DD-PBE0 on HSE06 geometries predicts that an interstitial Ti atom in monoclinic hafnium dioxide (charge +3, spin 1/2, about C1 symmetry, nucleus: Hf with 7 O at 2.02 to 2.27 Å and 1 Ti at 2.69 Å, 2.69 Å from the atom with the most spin) (remark: hardly checked against measurements for such a metal; the isotropic part lacks core polarization) has an isotropic component of the ¹⁷⁷Hf hyperfine tensor of -4.39 MHz and a dipolar ¹⁷⁷Hf hyperfine coupling constant T (A∥ = a_iso + 2T) of 2.57 MHz.